Calculations on ordered Cd0.1Hg0.1Zn0.8Se0.6Te0.4 (space group No. 5) with DFT-HSE06 yield a calculated band gap Eg of 1.47 eV.